First-principles data

| Formula | Space group | Case | Functional | Remark | Result | observed |
|---|---|---|---|---|---|---|
| CsSbCl6 | R-3 | - | r²SCAN | doubtful | directionally averaged hole effective mass (harmonic mean) 4.114 m0 | - |
| HfAsP | P4/nmm | - | PET-MAD-S 1.6 (machine-learned potential) | - | elastic stiffness constant C44 59.30 GPa; Poisson's ratio νH in the Hill approximation 0.235; polycrystalline longitudinal sound velocity 4.708 km/s; aggregate shear-wave velocity VS 2.772 km/s; elastic Debye temperature θD 352.9 K | - |
| lithium zinc arsenide | P63mc | - | r²SCAN | - | formation enthalpy -0.6 eV atom⁻¹ | - |
| YScIn2N4 | I4/mmm | at 8 GPa | HSE | without LO-TO splitting | top zone-centre optical mode 541 cm^-1 | - |
| Cu2CdSiSTeSe2 | Cm | - | PET-OMat-S (machine-learned potential) | - | aggregate shear-wave velocity VS 2.130 km/s; elastic Debye temperature θD 248.5 K | - |
| ordered Mg0.5Cd0.5Se | P-4m2 | - | r²SCAN | - | low-frequency dielectric constant 8 | - |
| PbSiCSn | P3m1 | - | SCAN+rVV10 | - | electronic DOS in a window of about ±0.2 eV centered on the Fermi energy 0.297 states/eV per atom; average Fermi velocity 8.136 10⁵ m/s | - |
| plumbic chloride | I-42m | - | PET-OMat-S+D3(BJ) (machine-learned potential) | without LO-TO splitting | top zone-centre optical mode 315 cm^-1 | - |
| NaRuF6 | R-3 | (0001) biaxial strain, ε = +1% | MS1 | - | largest single-site spin moment (m_max) 2.170 μB; elastic strain energy -0.317 meV/atom; average in-plane normal stress (+ tensile, − compressive) 0.078 GPa | - |
| w-boron nitride | - | - | GGA-PBEsol | - | average κL at 300 K 706.5 W/m·K; κL perpendicular to c at 300 K 722.3 W/m·K; phonon thermal conductivity along the c-axis at 300 K 674.8 W/m·K; average κL at 300 K (isotopically pure) 1313 W/m·K | BN (cubic, F-43m): thermal conductivity 6 W/(cm K) (300 K); BN (h-BN, P63/mmc): thermal conductivity 390 W/(m K) (in the basal plane, 298 K); BN (hexagonal, P63/mmc): thermal conductivity 3 W/(m K) (along c, approximate value) |
| Cs2AgRhH6 | P-3m1 | - | HISS | - | elastic stiffness constant C13 0.11 GPa; elastic stiffness constant C33 107.3 GPa; elastic stiffness constant C44 2.59 GPa; Poisson's ratio νH in the Hill approximation 0.300 | - |
| ScAsSe | I4/mmm | - | SOGGA11 | - | mean atomic volume 20 Å3/atom | - |
| In4As3Bi | Amm2 | - | GGA-PBEsol | - | calculated VBM–CBM gap 0.0 eV | - |
| SnC2N2Se2 | P-1 | - | MGGAC | - | electron effective mass m* 1.17 m0 | - |
| Ga3AlSb2PN | Pm | - | MACE-MPA-0 (machine-learned potential) | doubtful: it relaxed to a cell whose proportions differ from the given one's by over 8% | modulus of rigidity (Hill average) 23.70 GPa; isotropic Young's modulus in the Voigt–Reuss–Hill (VRH) scheme 62.80 GPa; ω_max(Γ) of the simulation cell 428.2 cm^-1; E_mix (ref. Ga3AlSb3N and Ga3AlP3N, both Pmm2) 20.08 meV/atom; Poisson's ratio νH in the Hill approximation 0.325; polycrystalline longitudinal sound velocity 4.214 km/s | - |
| ZrV3Ru4 | Im-3m | - | RPA@PBEsol | doubtful: it includes the strain energy of another functional's geometry | formation enthalpy -0.3 eV atom⁻¹ | - |